We ran r²SCAN+rVV10 on an N atom (bonded to 2 C, and to Hf of the surface) of intact adsorbed pyridine on fluorinated monoclinic HfO2(001) surface with 7.6 bridging F atoms per nm² (coverage 0.95 per nm²) (remark: one of several forms of this termination; the surface is metastable, as it has a lower form) and found that its N–C bond length is 1.34 Å, its adsorbate–surface N–Hf bond length is 2.36 Å and its vertical position with respect to the top non-H surface atom prior to adsorption is 1.1 Å.